DFT results

Formula & Space group & System & Functional & Result \\
\hline
Mg₃Sn₂SiN₆ & P31m, trigonal & - & DFT-HSE06 & calculated VBM–CBM gap 0.97 eV \\
MgZnO₂ & C2/m, monoclinic & (010) surface, slab thickness = 6.0 Å & DFT-PBEsol & specific surface energy 1.85 J/m² \\
vacancy-ordered double perovskite cesium chloroplatinate & - & - & DFT-PBEsol & heat of formation -1.36 eV per atom \\
GeSi₃ & P2/m, monoclinic & (001) surface, 20.1 Å slab, dangling bonds saturated with H & DFT-r2SCAN & calculated min. direct gap 0.748 eV \\